First-principles data

Within LAK on r²SCAN geometries, an O atom (bonded to 2 In and 1 Ga; 2.86 Å from the defect) at an O vacancy holding one H (charge +1; as H on metal; the missing O was bonded to 3 In and 1 Ga; nearest metals Ga at 1.7 Å, In at 2.3 Å, In at 2.6 Å, In at 2.7 Å and In at 3.3 Å) in a-InGaZnO (In:Ga:Zn = 3:1:1) (remark: such values missed their lab check; a learned potential made the glass) is found to have a ¹⁷O QCC (C_Q) of 6.20 MHz.
Within RPBE//r²SCAN+rVV10, the etch reaction 1/2 Ga2O3(s) + 3 HCl(g) + 2 PMe3(g) → GaCl3(PMe3)2(g) + 1.5 H2O(g) of bulk Ga2O3 in C2/m (remark: only r2SCAN+rVV10 has a lab check's verdict) is found to have an overall reaction energy per removed atom of -2.33 eV.